Calculated properties

- gaseous WBr4: ωB97M-V//ωB97X-D3(BJ) ground-state spin multiplicity (2S+1) 3
- gaseous AlH(NMe2)⁻, anion of: (dimethylamido)hydridoaluminium: ωB97M-V//ωB97X-D3(BJ) multiplicity of the electronic ground state 1
- gaseous ZrO(OH)⁻, anion of: hydroxooxozirconium: ωB97M-V//ωB97X-D3(BJ) multiplicity of the electronic ground state 1
- gaseous CoCp(CO)(N2), name: carbonyl(cyclopentadienyl)(dinitrogen)cobalt: ωB97M-V//ωB97X-D3(BJ) (remark: a ground state's spin is unsure) multiplicity of the electronic ground state 1